DFT results

Cu2SnCl6 (R-3) was studied in HSE06, where its computed min. direct gap equals 2.31 eV, its calculated density equals 3.09 g/cc and its energy relative to the most stable decomposition products equals 12 meV atom⁻¹.

NaSnSb (R3m) was studied in r2SCAN, where its volume equals 31.9 Å^3/atom.

monoclinic Br1 O4 S1 Sc1 (C2/c) was studied in r2SCAN+rVV10, where its magnetic moment per atom equals 0.00 μ_B/atom.

monoclinic B1 H1 O2 (P21) was studied in r2SCAN+rVV10, where its computed monolayer Eg,dir − Eg equals 0.08 eV, its monolayer ionization potential equals 7.63 eV, its vacuum level difference across the freestanding monolayer equals 0.00 eV, its computed band gap shift of the free-standing single layer relative to the bulk equals -0.02 eV and its total magnetic moment per area of an isolated single layer equals 0 μB per nm².